Simulation summary

r²SCAN gives Pt4ScLa2Ge3 (P-4m2) a reflectance dip wavelength of 400 nm and a dip reflectivity R_dip of 37 %.
r2SCAN+U+rVV10 gives MnCs2Br4 (Pnma) a bulk-to-shear modulus ratio of 2.42, a compressional wave velocity of 2.27 km s⁻¹, a shear-wave speed cs of 1.17 km s⁻¹, a mean acoustic wave velocity of 1.31 km s⁻¹, a ΘD of 116 K and an amorphous limit of the lattice thermal conductivity of 0.23 W/m-K.
r²SCAN gives TiLa2P2N6 (R-3m) a hole effective mass in the ab plane of 0.78 m_e and a hole effective mass along [001] of 0.44 m_e.
GW (G0W0@r2SCAN) predicts that Ba3SrGe2O8 (P-3m1) has a calculated band gap Eg of 6.68 eV.